| Formula | Symmetry | Case | Method | net magnetic moment μ [μ_B/atom] | measured |
|---|---|---|---|---|---|
| α-Co | P6$_3$/mmc, hexagonal | - | WC | 1.55 | saturation moment per atom 1.7 μB (hcp) |
| L12 Fe$_3$Ni | Pm-3m, cubic | (111) surface plane, 10.0 Å thick film | DFT (PBE) | 1.87 | - |